Computed values

According to r2SCAN+rVV10, tetragonal In4Bi3Sb (P4mm) has an atomic volume of 30 A^3/atom.
At the HSE level, low-temperature 2H-BaMnO3 shows a calculated smallest direct gap of 4.03 eV.
According to r²SCAN, the (01-12) surface of Ru4Te7Se (R3) (remark: may be polar) has a surface formation energy of 1.2 J/m2.
At the r²SCAN level, triclinic Pd2Pt8As3Se5 (P1) shows a crystallographic density Dx of 11.86 g/cm^3, an energy above the convex hull of competing phases of 30 meV atom⁻¹, a cohesive energy per atom of 4.54 eV atom⁻¹ and a density of states at the Fermi level of 0.34 per eV per atom.
According to r2SCAN+rVV10, the (100) surface of tetragonal GeS2 (I-42d) has a surface formation energy of 0.7 J/m2.
At the r²SCAN level, tetragonal ordered CuSe0.5S0.5 (P4/nmm) shows a total magnetic moment per atom of 0.0 Bohr magnetons per atom.
At the r²SCAN level, a (110)-oriented surface of orthorhombic Ti2Sn3O10 (Cmm2) shows a surface formation energy of 1.2 J/m2.
At the r²SCAN level, tetragonal ordered Hg0.5Zn0.5BeS2 (I-42m) shows a calculated band gap of 2.5 eV.
According to r²SCAN, a (102)-oriented surface of monoclinic Si13As9 (P2/m) (remark: may be polar) has a surface formation energy of 0.3 J/m2.
According to r²SCAN, Mg2IrTcO6 (P-1) has a shear elastic modulus of 76 GPa and a Young's modulus (Y) of 200 GPa.
According to r²SCAN, tetragonal SrNi2Sb4 (I4/mmm) has a total magnetic moment per atom of 0.0 Bohr magnetons per atom.
At the r2SCAN+U level, orthorhombic KTlTi2V2O10 (Pna2_1) shows a calculated band gap of 2.9 eV.